DFT results

trigonal Pb3SnNb2O9 in P-3m1, trigonal, keeping the Ba3SnNb2O9 lattice / PBE / calculated band gap 1.0 eV